First-principles data

Compound & Space group & System & Functional & Remark & Specific surface energy [J m⁻²] \\
\hline
SrMgAu (010) & Pnma & 8.9 Å film & HSE06 & doubtful: it includes the strain energy of another functional's geometry & 0.66 \\